Computed values

At the r2SCAN ΔSCF on r2SCAN+rVV10 geometries level, a surface Hf atom (bonded to 6 O, and to Cl of the adsorbate; 3.1 Å below the adsorbate-free surface's top heavy atom) beside intact adsorbed InCl3 on a-HfO2 with OH coverage of 6.7 nm⁻² (adsorbate coverage of 0.84 per nm²) (remark: its lab check passed, but had no case like this; one small patch, and a learned potential made the glass; less sure for a transition metal in a compound) shows a core-level Hf 4f7/2 binding-energy shift (relative to the substrate's own line) of 0.65 eV, an initial-state part of the Hf 4f7/2 shift (relative to the substrate's own line) of 0.61 eV and a final-state (screening) part of the Hf 4f7/2 shift (relative to the substrate's own line) of 0.04 eV.